DFT results

compound & space group & theory & remark & result \\
\hline
LiSrYS3 & #12 & r2SCAN & - & atomic volume 23 Å3/atom \\
C12H11Cl2N5O2 & #2 & r2SCAN+rVV10 & - & ΔE(VB1–VB2) 0.29 eV \\
Pr5Ru3Al2 & #199 & r2SCAN & - & d_NN(Ru–Al) 2.62 Å; d_NN(Pr–Ru) 2.81 Å \\
Ta3B2S & #194 & r2SCAN & - & CIE 1976 lightness 75; CIELAB a* -1; CIELAB yellow-blue coordinate b* 5; chroma C* 5 \\
BaCaCuO3 & C2/m & HSE06 & - & max abs(m) in Cu atomic spheres 0.63 Bohr magnetons \\
BaAuAl2 & #160 & r2SCAN & - & g(E_F) 0.59 per eV per atom \\
BaAg2AlF8 & P-1 & HSE06 & - & calculated minimum direct band gap 0.94 eV \\
MgVIr2 & P4/mmm & r2SCAN & - & Drude plasma frequency 6.03 eV; RMS Fermi velocity 5.83 ×10⁵ m/s; resistivity–mean free path product (ρλ) 8.73 ×10⁻¹⁶ Ω m²; ω_p,min 5.31 eV; maximum plasma frequency 7.25 eV; best-axis ρλ 6.16 ×10⁻¹⁶ Ω m² \\
NaMnVO4 & #62 & r2SCAN+U & - & effective mass of holes in the b direction 12 m_e; a-axis hole mass m_h,a 37 m_e \\
ZrNb3V8 & #156 & r2SCAN & - & calculated band gap E_g 0.0 eV \\
Ba2BiCuS5 & Cmc21 & r2SCAN+rVV10 & - & Cu-projected spin moment magnitude from a calculation with spin-orbit coupling 0.42 Bohr magnetons \\
Ba2Ag4SbAs3 & P-4m2 & r2SCAN & metallic, and in good metals electrons carry most of the heat & Pugh's ratio B/G 2.81; longitudinal sound velocity 3.59 km/s; speed of sound (transverse waves) 1.76 km/s; average elastic wave velocity v_m 1.98 km/s; T_Debye 203 K; minimum lattice contribution to the thermal conductivity 0.47 W/mK \\